PtAgPb in Cmcm; r2SCAN; bulk modulus B: 101 GPa
Ba2BC2N2(CN) in Cm; r2SCAN, of the electrons alone, at long wavelengths; optical refractive index: 2.291; birefringence: 0.849